Computed values

## Ru2Al3 (I4/mmm), Sn on Al's site, the lowest of the inequivalent sites
RPBE on r2SCAN geometries results
remark: not checked against measurements
heat of solution of tin (references: bulk Sn and bulk Al): 1.19 eV

## ZnTe, point defect Cu$_{Zn}$, net magnetization 1 μB (q = 0), 0 μB (q = -1)
HISS results
remark: this method missed its lab check
acceptor ionization energy (0/1-): 0.20 eV
acceptor level (0/1-) below E$_{c}$: 2.43 eV
observed: ZnTe (F-43m): defect level above the valence band = 0.15 eV (for Cu, acceptor, Zn site)

## hydroxyl-covered m-HfO$_{2}$($\bar{1}$11) with terminal OH at 2.3/nm², bridging OH at 2.3/nm² and H$_{2}$O at 2.3/nm², surface O atom (bonded to Hf, and to Ta of the adsorbate; accepting an H bond from O; 0.3 Å below the adsorbate-free surface's top heavy atom) beside the adsorbed product of the step O-H* + Ta(NMe2)5 → O-Ta(NMe2)4* + HNMe2, θ = 0.76 nm⁻²
PBEsol ΔSCF on r2SCAN+rVV10 geometries results
remark: its lab check passed, but had no case like this; the product may have lower forms
binding energy E$_{b}$ of the oxygen 1s level with respect to the vacuum level of the surface without adsorbates (calibrated to one measured line): 534.92 eV
E$_{B}$(O 1s) − E$_{B}$(substrate O 1s): 0.04 eV

## TiF$_{4}$* dissociation to TiF$_{3}$* and F* on C54-phase TiSi$_{2}$(131) with mixed Si/Ti termination (indexed with a < b < c)
harmonic transition-state theory on r2SCAN+rVV10//rev-vdW-DF2 results
remark: the same calculation in rev-vdW-DF2 missed its lab check on barriers; the barrier may be too low, as DFT didn't follow the whole path
log₁₀ of the forward rate constant k$_{f}$ (s⁻¹) at 200 °C: 9.1
log₁₀ of the forward rate constant k$_{f}$ (s⁻¹) at 300 °C: 9.8
log₁₀ of the forward rate constant k$_{f}$ (s⁻¹) at 400 °C: 10.2
log10 of the reverse rate constant in s⁻¹ at 300 °C, per site at unit coverages: 2.0
log₁₀ of the surface reaction probability per collision from the gas phase at 300 °C: 0.0

## RuO$_{4}$ adsorbed on the clean Si-Co-Si-terminated CoSi$_{2}$(111) surface, adsorbed without dissociation, 0.91/nm²
rev-vdW-DF2 results
remark: not checked against measurements; partly dissociated, with a bond stretched by over 18%; at best metastable, as a reacted form is lower in r2SCAN+rVV10; a bond of the surface opens
adsorption energy (negative if bound): -5.99 eV

## the gas-phase abstraction Al(C2H5)3 + NH2 → Al(C2H4)(C2H5)2 + NH3
ωB97X-D3(BJ) results
entropy of the doublet transition state relative to the separated reactants at 298 K and 1 bar: -163.4 J/(mol K)
ΔZPVE from the separated reactants to the doublet TS: 4.4 kJ mol⁻¹

## h-BN (P63/mmc), Mg on B's site next to a vacancy of N, at the measured lattice, charge 0, atom: N with 2 B at 1.37 to 1.40 Å and 1 Mg at 1.90 Å, 1.9 Å from the defect
r2SCAN ΔSCF results
remark: such values missed their lab check
N 1s XPS chemical shift relative to the defect-free host: -2.39 eV
N 1s initial-state CLS vs. defect-free bulk: -2.30 eV
ΔE$_{B}$(N 1s) due to final-state effects (vs. the pristine host): -0.09 eV

## amorphous SiO$_{2}$ (densified), reaction Si-O + H2 → Si-H + H-O of one molecule with one Si-O bond, at a typical Si–O–Si linkage of 131°, breaking bond 1.63 Å, target Si bonded to 4 O, leaving O to 2 Si
rev-vdW-DF2 on r2SCAN+rVV10 geometries results
remark: barely checked against measurements; the glass is a bond-switching model; probably about 0.2 eV too low, to judge by coupled cluster on molecules; a higher saddle may lie on the way
ΔE‡ (relative to the separated gas molecule and glass): 2.62 eV
E$_{TS}$ − E(lowest state of the molecule beside the bond): 2.60 eV

## reaction Ta(CH$_{3}$)$_{3}$Cl$_{2}$* + Si* → Ta(CH$_{3}$)$_{3}$Cl* + SiCl* on Si-terminated TaSi$_{2}$(10$\bar{1}$2) precovered with 11.8 Si per nm², slab cell with a surface area of 1.53 nm²
RPBE//rev-vdW-DF2 results
remark: the surface itself rearranges; the saddle has no imaginary mode on a rigid slab; the barrier may be too low, as DFT didn't follow the whole path; DFT didn't follow the whole path
reaction barrier referenced to the separately adsorbed reactants: 1.59 eV

## bare anatase TiO2(101), O atom (in C3H7O; bonded to C, and to Ti of the surface) of the adsorbed product of the step Ti(OiPr)4 → Ti(OiPr)3* + OiPr*, coverage 0.86 per nm²
r2SCAN ΔSCF on r2SCAN+rVV10 geometries results
remark: not checked against measurements; the product may have lower forms
core-level O 1s binding-energy shift relative to O bonded to C and Ti in gaseous Ti(OiPr)4: 0.03 eV
initial-state part of the O 1s shift (relative to O bonded to C and Ti in gaseous Ti(OiPr)4): 1.52 eV
final-state (screening) part of the O 1s shift (relative to O bonded to C and Ti in gaseous Ti(OiPr)4): -1.49 eV

## an extra Rh atom in amorphous Al3O3N, charge +1, Fermi level at mid-gap, mean over cells' lowest sites
r²SCAN results
remark: not checked against measurements; a learned potential made the glass
solution energy relative to bulk Rh: 2.75 eV
solution energy relative to an isolated Rh atom: -2.66 eV

## In-Zn-O in the amorphous phase (In:Zn at. ratio 5:1), O atom (neighbours In at 2.14 Å (which has 4 O), In at 2.21 Å (6 O), Zn at 2.28 Å (4 O), In at 2.33 Å (5 O)), quenched configuration 7, free of defects, after an energy-lowering rearrangement, broadening width 1 eV, measured ZnO peak used as the energy calibration standard
r2SCAN with half a core hole results
remark: such values missed their lab check; a learned potential made the glass
photon energy at which the O K-edge absorption cross section first reaches 0.25 Mb: 530.79 eV
O K-edge XAS centroid (528–548 eV): 538.15 eV
O K-edge XANES peak energy (peak 1 of 3): 533.5 eV
E$_{peak}$ (O K-edge XAS, 2nd of 3 peaks): 536.9 eV
E$_{peak}$ (O K-edge absorption, peak 3 of 3): 546.3 eV

## clean Si(100)-p(2×2) buckled-dimer surface after addition of 5.1 Br atoms per nm², recoil ejection of Br from the surface, T = 0 K, cell area A = 1.18 nm², outward recoil ⊥ surface, outermost Br bound to 1 surface Si
r2SCAN molecular dynamics results
remark: this method missed its lab check on differences between elements' cohesive energies
recoil ejection threshold: 4.78 eV
threshold recoil energy normalized to the frozen-atom removal energy: 1.34

## Br diffusion in fcc Rh (bulk)
GGA-PBEsol results
remark: the same calculation in r2SCAN missed its lab check
Arrhenius activation energy for diffusion, including any point-defect formation term: 3.32 eV

## a 3-atom Fe cluster on monolayer MoTe2, lowest heaped or upright form
r2SCAN+rVV10 results
remark: an atom lies within the surface
shortest intracluster Fe–Fe distance: 2.12 angstrom
minimum distance to surface Mo atoms: 2.35 angstrom
net atomic charge summed over the cluster, Bader method: 0.43 e
Hirshfeld-partitioned net spin moment on the supported cluster: 7.1 μ_B
adhesion energy of the cluster to the support, without cluster relaxation energy (positive = attractive): 4.53 eV

## beta-Ga2O3 (C2/m), Pb on Ga's site, octahedral Ga site, charge +1, no free-carrier scattering, 1e20 defects/cm³
PBEsol (partly with r2SCAN force constants) + T-matrix and Boltzmann transport results
remark: the same calculation in r2SCAN missed its lab check on dopants that give free carriers; the defect's scattering is probably a little low; the longest shear waves are probably too slow
mode-averaged phonon-defect scattering rate at ν = 1 THz: 0.80 ns⁻¹

## C2H2 adsorbed on Al-terminated D023-ZrAl3(110)
optB88-vdW//rev-vdW-DF2 results
remark: the same calculation in rev-vdW-DF2 missed its lab check on binding energies
ΔG$_{ads}$ (harmonic approximation, 200 °C, 10 Pa): -1.21 eV
ΔG$_{ads}$ (harmonic approximation, 300 °C, 10 Pa): -0.95 eV
ΔG$_{ads}$ (harmonic approximation, 400 °C, 10 Pa): -0.69 eV

## zincblende SiC, point defect Au$_{Si}$, 3C polytype, charge 0, spin 3/2, about Td symmetry, nucleus: Au with 4 C at 2.12 to 2.13 Å, part of the defect and with the most spin
PBEsol on HSE06 geometries results
Voronoi spin population of the atom: 0.531 electrons

## gas-phase reaction LaCp2(NMe2) → LaCp2 + NMe2
PBE0-D3(BJ) results
remark: not checked against measurements
reaction entropy ΔS$_{r}$ (298 K, 1 bar): 194 J/(mol K)

## surface step Ir(acac)3* → Ir(CH$_{3}$C(O)CC(CH$_{3}$)O)(acac)2* + H* on a slab of Ir(111) carrying 11.2 preadsorbed Al atoms per nm², 1.61 nm² cell, acac: acetylacetonate
rev-vdW-DF2 results
remark: this method missed its lab check on clean surfaces' barriers; the surface itself rearranges; the layer rearranges into a higher form than its reference, and a lower one may exist; the search may have missed a lower arrangement of the layer
activation energy (E$_{a}$) relative to the adsorbed reactant state: 1.32 eV

## surface reaction CH$_{3}$CH$_{2}$I_ads → CH$_{3}$CHI_ads + H_ads on Mo(110) with 10.7 × 10¹⁴ cm⁻² of preadsorbed CO, slab cell with a surface area of 1.12 nm²
optB88-vdW//rev-vdW-DF2 results
remark: the same calculation in rev-vdW-DF2 missed its lab check on clean surfaces' barriers
activation energy (E$_{a}$) relative to the adsorbed reactant state: 1.63 eV
saddle-point energy with respect to the gaseous reactant: 1.28 eV

## SiO2 on Si3N4, Si dangling bond (backed by three N) with Sb in place of the Si (charge 0; 6.6 Å into the amorphous Si3N4 from the interface; nearest its centre are Sb at 0.0 Å, N at 2.1 Å and N at 2.1 Å) in a stack
PBEsol on HSE06 geometries results
remark: atoms' shifts narrowly missed their lab check; one small model of the interface
change in N 1s binding energy on introducing the defect (initial-state model, single atom, lower in value of 2 kinds of site 2.1 Å from the defect centre): -0.16 eV
initial-state N 1s core-electron binding energy shift (ΔCEBE) induced by the defect on one atom lying 2.1 Å from its centre, the higher in value of 2 classes at that radius: -0.06 eV
initial-state shift in the 1s binding energy of one nitrogen atom caused by the defect centered 2.2 Å away: -0.13 eV
initial-state shift in the 1s binding energy of one nitrogen atom caused by the defect centered 2.6 Å away: 0.40 eV
initial-state shift in the 1s binding energy of one nitrogen atom caused by the defect centered 2.7 Å away: 0.25 eV
change in Si 2p binding energy on introducing the defect (initial-state model, single atom, lower in value of 2 kinds of site 2.9 Å from the defect centre): -0.16 eV

## aqueous conversion of [Hf(HPO4)(OH)(H2O)4]⁺ (pentagonal bipyramidal, singlet, ligand bound by 2 phosphoryl O, protonated at phosphoryl O) to [Hf(H2PO4)(OH)2(H2O)4]⁺ (pentagonal bipyramidal, singlet, ligand bound by 1 phosphoryl O, protonated at phosphoryl O ×2), balanced by liquid water; ligand, in any protonation state: phosphate
r2SCAN-D4/SMD//B3LYP-D4 with no outer waters results
remark: not checked against measurements
standard Gibbs energy change at 25 °C: 9.3 kJ mol⁻¹

## hydroxylated In$_{2}$O$_{3}$ (bixbyite) (111), 3.4 bridging OH/nm^2, reaction O-H* + In(EtCp) → O-In* + EtCpH (first ligand exchange), in-plane supercell area 1.78 nm²
HSE06-D3(BJ)//r2SCAN+rVV10 results
remark: not checked against measurements; a bond of the adsorbed molecule has already changed; its electronic state is in doubt
adsorption energy before reaction (negative if bound): -1.42 eV